First-principles data

According to MS-B86bl, ScBi3S3Te3 (Pm, monoclinic) (remark: doubtful) has an electron effective mass of 0.27 mₑ.